Simulation summary

PBEsol ΔSCF on r2SCAN+rVV10 geometries predicts that a C atom (in C2H3O; bonded to 3 H and C) of reacted MeCHO (split into C2H3O (on Ru) and H (on Ru)) on clean Ru(0001) (coverage 0.99 per nm²) (remark: not checked against measurements; other products may be lower) has a core-level C 1s binding-energy shift (relative to C bonded to 3 H and C in gaseous MeCHO, after adding the adsorbate-free surface's work function) of -1.95 eV.
optB88-vdW//rev-vdW-DF2 gives SiFI2* → SiFI* + I* on the Si-terminated tetragonal WSi2(112) surface (remark: not checked against measurements; the surface itself rearranges) a ΔE of reaction with adsorbates at infinite separation of -0.41 eV.
r2SCAN+rVV10 gives the AbbA CaB stacking configuration of the parallel SnS2-on-GaSe bilayer (sites lettered from the bottom, anions in capitals, strained to a common lattice) (remark: not checked against measurements) a total energy with respect to AbbA BcA stacking of 5.45 meV per unit cell, a perpendicular distance between facing atomic planes of neighbouring layers of 3.193 Å, an electrostatic potential of the top vacuum region relative to the bottom one of -29.4 mV, an in-plane rigid-layer mode frequency of 15.2 cm^-1, a rigid-layer compressional mode frequency of 27.9 cm^-1 and an electron transfer between the layers (positive when the upper layer gains electrons) of 1.07 ×10¹² cm⁻².
LAK on r2SCAN geometries gives a Zn atom (bonded to 4 O; 2.89 Å from the defect) at an O vacancy holding two H (charge 0; as two H on metals; the missing O was bonded to 2 Ga and 1 Zn; nearest metals Ga at 1.7 Å, Ga at 1.9 Å, Zn at 3.4 Å, In at 3.9 Å and Ga at 4.1 Å) in amorphous InGaZnO4 with a low mass density of 5.24 g cm⁻³ (remark: such values missed their lab check; a learned potential made the glass) a ⁶⁷Zn quadrupole coupling constant (C_Q) of -19.3 MHz.
r2SCAN+rVV10 gives the reaction O-H* + Hf(NMe2)4 → O-Hf(NMe2)3* + HNMe2 (Hf(NMe2)4 = tetrakis(dimethylamido)hafnium) at a full inhibitor layer of (dimethylamino)trimethylsilane (bound by SiMe3(NMe2) + H* → SiC3H9* + C2H7N; 2.7 per nm²) on amorphous MoO3 with 4.1 × 10¹⁴ OH/cm² (model of Mo native oxide) (1.46 nm² cell) (remark: not checked against measurements; a surface atom is drawn up, over an unknown barrier; may be too low, as electrons probably enter the slab's coarsely sampled conduction band; one patch of a glass that a learned potential made) an energy of the adsorbed products relative to the separated reactants of -1.73 eV and a reaction energy between isolated reactants and isolated products of -0.88 eV.
r2SCAN+rVV10 gives Au substituting for Mo in free-standing monolayer 2H-MoS2 (remark: such values missed their lab check) a (2+/+) level relative to the valence band maximum of -0.60 eV, a (2+/+) level's depth below the conduction band minimum of 2.37 eV, an ε(+2/+1) − E_vac of -6.76 eV, a (+/0) level relative to the valence band maximum of 0.35 eV, a donor ionization energy (+/0) of 1.41 eV and an ε(+1/0) − E_vac of -5.81 eV.
optB88-vdW//rev-vdW-DF2 gives the dissociation of CH2NH* into CH2N* and H* on the Si-terminated TiSi(210) surface (lattice parameters b < c < a) (remark: not checked against measurements) a ΔE of reaction with adsorbates at infinite separation of -0.39 eV.
r2SCAN+rVV10 predicts that the etch step CHF3(g) → CF2 (near the surface, with no covalent bond to it) + F (on 1 Sn) + H (on 1 O) (CHF3 breaking its C-F bond) on clean rutile SnO2(110) surface (1.29 nm² cell) (remark: sensitive to the slab's thickness) has a zero-point energy term ΔZPE in the reaction barrier from the adsorbed state of -0.17 eV, a ZPE correction to the transition-state energy relative to the separated reactants of -0.15 eV and a zero-point vibrational energy (ZPVE) correction to the pre-reaction adsorption energy of 0.03 eV.
r2SCAN+rVV10 gives single Pb atom on free-standing monolayer 1H-WSe2 with a single W vacancy (where it lands from above) a Bader effective charge of Pb, positive for electron loss of 0.83 e, a μ_Pb (Hirshfeld) of 0.00 Bohr magnetons, a total spin moment of the cell of 0 Bohr magnetons and a closest Pb–Se distance of 2.69 Å.
r2SCAN meta-GGA predicts that an O atom (neighbours Ga at 1.84 Å (which has 4 O), Zn at 1.91 Å (4 O), Zn at 1.99 Å (5 O); 2.96 Å from the defect) at an O vacancy holding one H (charge 0; as H on metal; the missing O was bonded to 3 Ga; nearest metals Ga at 1.5 Å, Ga at 2.0 Å, Ga at 2.7 Å, Zn at 2.8 Å and Zn at 3.4 Å) in amorphous Ga-Zn oxide (Ga:Zn = 2:1) (remark: not checked against measurements; a learned potential made the glass; this form is never the stable one in HSE06) has a ¹⁷O isotropic hyperfine coupling constant of -63.2 MHz, a ¹⁷O hyperfine principal value (smallest in magnitude) of -46.9 MHz, a ¹⁷O hyperfine principal value (intermediate in magnitude) of -47.1 MHz and a ¹⁷O hyperfine tensor eigenvalue of greatest magnitude of -95.5 MHz.
HSE06-D3(BJ)//r2SCAN+rVV10 gives the reaction [CH3O3S]* + Ru(tmm)(CO)3 → [CH3O3S]Ru(tmm)(CO)2* + CO (Ru(tmm)(CO)3 = tricarbonyl(trimethylenemethane)ruthenium) at a full inhibitor layer of methanesulfonic acid (bound by MeSO3H + NH2* → CH3SO3* + NH3; 3.4 per nm²), less one molecule per cell, on amorphous Si3N4 with 4.3 NH2 and 4.3 NH per nm² (1.16 nm² cell) (remark: not checked against measurements; its edge-sharing tetrahedra may be unusually reactive; one patch of a glass that a learned potential made; the slab has a lower form) an energy of the adsorbed products relative to the separated reactants of 0.71 eV and a reaction energy between isolated reactants and isolated products of 0.91 eV.
r2SCAN-D4//PBE0-D3(BJ) predicts that the gas-phase reaction Ti(NMe2)3(dmae) → Ti(NMe2)3 + dmae (dmae: 2-dimethylaminoethoxo) (remark: not checked against measurements) has a BDE at 298 K of 417.6 kJ/mol.
r2SCAN (VASP) predicts that Cu_i at the (0001) single Shockley SF (3,1) in silicon carbide (#186) (4H polytype, Zhdanov numbers counted towards the Si face, charge +1, relative to its lowest site in the bulk on the polar fault's lower-energy side) (remark: not checked against measurements; uncertain by about 0.005 eV from the potential step across the fault) has a site energy at 0.3 Å from the fault center toward the cation face, next to 4 C of 0.045 eV, a relative energy of the site coordinated by 4 Si and 6 C atoms, 0.3 Å from the fault centre towards the anion-terminated face of 1.631 eV, an E_site (2.2 Å from the fault midplane toward the anion face, neighbors: 4 C) of 0.014 eV, a relative energy of the site coordinated by 4 Si and 6 C atoms, 2.8 Å from the fault centre towards the anion-terminated face of 1.641 eV, a site energy at 2.9 Å from the fault center toward the cation face, next to 3 C of 0.379 eV and an E_site (4.7 Å from the fault midplane toward the anion face, neighbors: 3 C) of 0.324 eV.
r2SCAN-D4//ωB97X-D3(BJ) (ωB97X-V for some structures) predicts that the reactant complex of the gas-phase oxidative addition Ru(C6H6) + NH3 → RuH(C6H6)(NH2) (triplet) (remark: not checked against measurements) has a ΔH(298 K) relative to separated reactants of -109.0 kJ/mol.
DD-RSH-CAM gives the point defect Ni(B) in c-boron phosphide a nearest-neighbor Ni-P distance (charge state +1) of 2.16 Å, a Ni displacement from the ideal lattice site, charge state +1 of 0.12 Å, a nearest-neighbor Ni-P distance (charge state 0) of 2.13 Å, a Ni displacement from the ideal lattice site, charge state 0 of 0.19 Å, a nearest-neighbor Ni-P distance (charge state -1) of 2.12 Å and a Ni displacement from the ideal lattice site, charge state -1 of 0.17 Å.
ωB97M-V/SMD//B3LYP-D4 with no outer waters gives the aqueous conversion of [WOF2(OH)(H2O)2] (distorted octahedral, doublet) to [WOF2(OH)(H2O)] (trigonal bipyramidal, doublet) (balanced by liquid water) (remark: not checked against measurements) a standard Gibbs energy change at 25 °C of 7.6 kJ/mol.
ωB97M-V/SMD//B3LYP-D4 predicts that the reaction of HF with Ga(OH)2(H2O)–AsH2 (model compound for GaAs) that cleaves the Ga–As linkage in aqueous solution (3 further explicit waters, etchant at 1 mol/L, a path on which the metal first binds the new group) (remark: this method missed its lab check; includes the metal's uptake of water; the metal may hold too few waters) has an electronic energy ΔE of the prereaction complex referenced to the free reactants of -69.5 kJ/mol, a relative electronic energy of TS1 (Ga–F bond forming, separated reactants = 0) of -42.2 kJ/mol, an electronic energy of INT1 (scissile bond intact, new group other than water bound to the metal) relative to the isolated reactants of -91.7 kJ/mol, an electronic energy of TS2 (H transfer) relative to the separated reactants of -6.7 kJ/mol, a ΔEel of INT2 vs. separated reactants (scissile bond intact, new non-aqua ligand on the metal) of -62.1 kJ/mol and a ΔE(TS3, Ga–As cleavage) relative to isolated reactants of -61.2 kJ/mol.
r2SCAN meta-GGA gives cleavage through a sheet of Te on Cu sites in the (111) plane of Cu (Fm-3m) (4.52 Te per nm² or 1 per 4 primitive cells of the plane, neutral cell, cut between atomic planes 2.06 Å apart) (remark: not checked against measurements) a rigid ΔW_sep per Te atom (doped minus pure crystal) of -1.92 eV, a maximum traction under rigid separation of 12.8 GPa and a relative change in peak traction with respect to the pure crystal of -42.3 %.
r2SCAN+rVV10 predicts that single Hf adatom on a free-standing pristine GaSe monolayer (where it lands, in a periodic sheet of 64 atoms) has an E_HOMO vs. vacuum level on the side with the atom of -4.03 eV and a lowest unoccupied eigenvalue aligned to the electrostatic vacuum potential on the atom's side of -3.69 eV.
transition-state theory on optB88-vdW//r2SCAN+rVV10 predicts that the reaction WCl5 → WCl4* + Cl* on a-Al2O3 with a surface OH coverage of 7.2 per nm² (1.11 nm² cell, gas at 10 Pa) (remark: r2SCAN+rVV10 missed its lab check on sticking probabilities; a higher saddle may lie on the way; an unconfirmed saddle; includes a surface proton's move; one patch of a glass that a learned potential made; other bonds change too; the adsorbed molecule has a nearly broken bond; the slab has a lower form; with estimated vibrations) has a log k (base 10, k in s⁻¹) for the surface reaction from the adsorbed state at 250 °C of 8.2.
a collision-limit estimate on r2SCAN-D4//PBE0-D3(BJ) gives the gas-phase reaction [CdI2]2 → 2 CdI2 (remark: not checked against measurements) an upper-limit estimate of log10(k∞ / s⁻¹) at T = 200 °C of 7.3, an upper-limit estimate of log10(k∞ / s⁻¹) at T = 300 °C of 9.0 and an upper-limit estimate of log10(k∞ / s⁻¹) at T = 400 °C of 10.1.
DFT (PBEsol) predicts that the Σ5 (310)[001] symmetric tilt grain boundary in rock-salt MgO (remark: not checked against measurements) has a work of separation of 1.39 J/m².
r2SCAN meta-GGA predicts that an In atom (with a share of the trapped electrons; neighbours O at 2.11, 2.23, 2.27 and 2.43 Å; nearest metal In at 2.82 Å; 4.17 Å from the defect) at interstitial H (charge -1; as a hydroxyl; nearest metals In at 2.4 Å, In at 2.6 Å, In at 2.6 Å, Ga at 2.7 Å and In at 3.0 Å) in amorphous InGaZnO_x (In/Ga/Zn molar ratio 5/1/3) (remark: not checked against measurements; a learned potential made the glass; the structure isn't a minimum in HSE06; it may ionize in a larger cell; metals trap two of the electrons, and in HSE06 such forms are almost never as stable as charge +1; without the cell's charged background, about 0.2 eV higher per unit of positive charge; with the core hole its sign may differ) has a ΔEB(In 1s, initial state) with respect to the pristine-film In average of 0.17 eV and an initial-state chemical shift of the In 1s XPS binding energy from the same atom's defect-free value of 0.01 eV.
r2SCAN meta-GGA gives an In(Hf)-N(O) pair in monoclinic hafnium dioxide (#14) (charge +3, at a 3-fold site of O, C1 symmetry, local vibrational mode: the 2nd highest of 2, an asymmetric O-N-O stretch) a fractional contribution of the defect's nitrogen atom to the kinetic energy of the mode of 0.61, a fraction of the mode's kinetic energy on one O atom 1.38 Å from the defect N atom of 0.22 and a fraction of the mode's kinetic energy on one O atom 1.35 Å from the defect N atom of 0.11.
r2SCAN+rVV10//rev-vdW-DF2 predicts that CH2N_ads → CH2_ads + N_ads on silicon-terminated TiSi2(111) with the C54 structure (remark: not checked against measurements) has a ΔE of reaction with adsorbates at infinite separation of -0.75 eV.
r2SCAN meta-GGA predicts that a stack of Al2O3 on As-terminated GaAs(001) (interface 1, the upper As-terminated (001) face of GaAs against Al2O3) (remark: one small model of the interface; the same calculation in HSE06 missed its lab check) has a ΔEV = EV(GaAs) − EV(a-Al2O3) of 3.35 eV and a conduction band offset (CBO) of amorphous Al2O3 relative to GaAs, positive if the amorphous Al2O3 CBM is higher of 0.17 eV.
transition-state theory on r2SCAN+rVV10 gives the reaction O-H* + Ru(chd)(CO)3 → O-Ru(CO)3(chd·H)* (Ru(chd)(CO)3 = tricarbonyl(1,3-cyclohexadiene)ruthenium) on Cu2O(100) with 5.6 bridging OH per nm² (a model of copper's native oxide) (1.43 nm² cell, gas at 10 Pa) (remark: this method missed its lab check on sticking probabilities; a lower path may exist; the product can fall back, so it assumes a further step that takes 1 s; with estimated vibrations) a log10 of the net rate per site in s⁻¹ at 150 °C, for this reaction in the absence of competing ones of -11.2, a log10 of the net rate per site in s⁻¹ at 250 °C, for this reaction in the absence of competing ones of -11.9, a log10 of the net rate per site in s⁻¹ at 350 °C, for this reaction in the absence of competing ones of -12.3 and a log10 of the net rate per site in s⁻¹ at 450 °C, for this reaction in the absence of competing ones of -12.6.
LAK on r2SCAN geometries gives an O atom (bonded to 4 In; 2.70 Å from the defect) at an O vacancy (charge +2; the missing O was bonded to 3 In and 1 Zn; nearest metals Zn at 2.1 Å, In at 2.2 Å, In at 2.8 Å, In at 2.9 Å and Ga at 3.1 Å) in amorphous InGaZnO_x (In/Ga/Zn molar ratio 2/1/1) (remark: such values missed their lab check; a learned potential made the glass; includes a lasting rearrangement of the glass) a ¹⁷O quadrupole coupling C_Q (eQV_zz/h) of 3.14 MHz.
ωB97M-V//ωB97X-D3(BJ) gives gaseous Sn(tBu)(NMe2)3 (name: (tert-butyl)tris(dimethylamido)tin) (remark: not checked against measurements) a vertical ionisation energy (VIE) of 7.44 eV, an adiabatic ionization energy (AIE) of 6.90 eV, an adiabatic EA of 0.10 eV and a vertical detachment energy (VDE) of the anion of 1.30 eV.
r2SCAN-D4/SMD//B3LYP-D4 predicts that the aqueous cleavage of the P-O bond of PO(OH)2-OPO(OH)2 (a cluster model of phosphosilicate glass) by OH⁻ (3 further explicit waters, etchant at 1 mol/L, dissociative path) (remark: this method missed its lab check) has a reactant-complex free energy at 25 °C, referenced to the free reactants of -129.0 kJ/mol, a G_INT − ΣG(isolated reactants) at 25 °C for the bond-broken intermediate with the vacated site unoccupied of -18.8 kJ/mol and a relative Gibbs energy of the post-reaction complex (25 °C, separated reactants as zero) of -152.4 kJ/mol.
r2SCAN+rVV10 predicts that a single Rh adatom on Rh(111) with a quarter monolayer of Cl (remark: not checked against measurements; the program warned about an electronic state; the slab's magnetism may be an artefact; the added element's arrangement is assumed) has a hopping diffusion barrier E_hop along the lowest-barrier direction of 0.487 eV.
r2SCAN+rVV10 predicts that a gain peak (mostly the antisymmetric N-H stretch of NH2 bonded to Si; the lower in wavenumber of 2 such) in the infrared difference spectrum (after less before, reacting groups only, field normal to the surface, 20 cm-1 line width) of the step N-H* + HfCl4 → N-HfCl3* + HCl on NH2-terminated α-cristobalite SiO2(101) (4.9 NH2/nm²) (1.6 nm² cell) (remark: such values missed their lab check in r2SCAN+rVV10; one of several forms of this termination; the product may have lower forms) has a harmonic vibrational frequency of 3556 cm^-1.